DFT results

low quartz (SiO$_2$), Zr–S complex (ZrSi–SO), μ$_{tot}$(q = -1) = 1 μB, μ$_{tot}$(q = -2) = 0 μB / HSE06 (remark: it has rearranged away from the named sites; a lower electronic state was found; such energies were too low in their lab check) / E$_{abs}$ for electron photoemission to the conduction band from q = -2 (vertical): 2.90 eV / photon energy of vertical emission on hole capture at charge -2, if radiative: 4.92 eV
the gas-phase dissociation CrO2(NMe2)2⁺ → CrO2(NMe2) + NMe2⁺ (rearranged) / ωB97M-V//ωB97X-D3(BJ) (remark: not checked against measurements; the double hybrid and the other functionals disagree; spin-contaminated) / D(0 K): 0.39 eV